DFT results

Formula, Space group, System, Method, Remark, Result
Sc2Co3CuAu3, Cm, -, PBEsol, -, mean atomic volume 14.7 Å3/atom
Pt4Ag, C2/m, "(001) surface, 12.0 Å film", vdW-DF-cx, doubtful: it includes the strain energy of another functional's geometry, surface energy per unit area 2.62 J/m²
Nb3CN2, R32, "Ta substituting for Nb (site 1 of 2), 1 in 24", PBEsol, -, substitutional energy 0.03 eV
V2Mn3Al, P4/mmm, "(110) surface, 8.1 Å film", r2SCAN, doubtful, net magnetization 0.85 Bohr magnetons per atom